{"formula": "TiTe₂", "sg": "P6₃/mmc", "xc": "PBEsol+DMFT", "long-time d-shell moment in the paramagnet (maximum over sites) [μB]": 0.108, "largest unscreened (instantaneous) d-shell local moment [μB]": 1.525, "quasiparticle mass renormalisation": 1.126}